r2SCAN gives Na substituting for Sn in stannite Cu2CdSnSe4 (I-42m) (1 in 4) an a-axis lattice constant of 5.834 Å, a unit-cell edge length c of 11.58 Å, an average distance from the dopant site to its 4 nearest neighbors of 2.716 Å and a ΔV/V (per-atom volumes) of 0.172 %.